## a-In-Ga-O (cation ratio In:Ga = 1:5), O atom (bonded to 3 Ga at 1.86 to 1.89 Å), defect-free, quenched sample 4
r2SCAN meta-GGA results
remark: such values missed their lab check; a learned potential made the glass
quadrupole coupling C_Q of ¹⁷O: 5.56 MHz
field-gradient asymmetry η: 0.50